When Ni₅HfO₄(BO₃)₂ (Pnma) (transition: Néel) is calculated with r2SCAN+U fit to orders, Monte Carlo, the Néel temperature from energy mapping is 51 K.

When Pb2ScOsO6 (C2/m) (transition: Néel) is calculated with r2SCAN fit to orders, Monte Carlo, the Néel temperature from energy mapping is 99 K.

When NiFe2O4 (C2/m) (transition: Néel) is calculated with r2SCAN+U fit to orders, Monte Carlo, the Néel temperature from energy mapping is 683 K.

In the lab, CrS (C2/c) shows a Néel temperature of 180 °C (monoclinic). When CrS (C2/c) (transition: Néel) is calculated with r2SCAN fit to orders, Monte Carlo, the Néel temperature from energy mapping is 502 K.

Measurements on MnO2 (I4/m) find a Néel temperature of 24.5 K (α, bulk). When MnO₂ (I4/m) (transition: Néel) is calculated with r2SCAN fit to orders, Monte Carlo, the Néel temperature from energy mapping is 95 K.

When Y₂CoNi (I4₁md) (transition: Néel) is calculated with r2SCAN fit to orders, Monte Carlo, the Néel temperature from energy mapping is 377 K.

We ran r2SCAN+U fit to orders, Monte Carlo on TaMo₂O₆ (P4₂nm) (transition: Néel) and found that its Néel temperature from energy mapping is 146 K.

When Mo₂O₃ (R3̄c) (transition: Néel) is calculated with r2SCAN+U fit to orders, Monte Carlo, the Néel temperature from energy mapping is 773 K.